Simulation summary

- Mg2SnSiN4 [I-4, tetragonal], at 2 GPa: DFT (PBEsol) change in volume -1.269 %
- In2PCl [P-6m2, hexagonal], at 4 GPa: rev-vdW-DF2 change in volume -16.19 %
- In3Ga2AlAsN5 [P3m1, trigonal], at 8 GPa: DFT (PBEsol) change in volume -5.444 %
- ordered Ga0.5Al0.5P [P3m1, trigonal], at 1.5 GPa: DFT (PBE) change in volume -1.794 %
- SrNi2Ge2 [I4/mmm, tetragonal], at 9 GPa: DFT (PBE) change in volume -9.011 %
- ordered Mg1.5Cd1.5Sb2 [P-42m, tetragonal], at 1.5 GPa: DFT (PBEsol) change in volume -3.287 %
- ordered In0.5Ga0.5Sb [P3m1, trigonal], at 2 GPa: DFT (PBE) change in volume -4.457 %
- AgCuPdSn [R3m, rhombohedral], at 6 GPa: DFT (r2SCAN) change in volume -4.304 %